Calculated properties

Formula, Space group, Case, Functional, Cell volume per atom [Å3/atom]
Hf₂TiSe₃S₃, P1, at 3 GPa, r²SCAN+D3(BJ), 21.2
Ti₃Si₄C₇, R3m, +1% biaxial strain in the (10-10) plane, PET-OMat-S (machine-learned potential), 11.9
AgZnInSe₃, P1, -, DFT (PBEsol), 25.6
Cd₄ZnS₅, I4̄m2, -, PET-OMAD-S (machine-learned potential), 23.5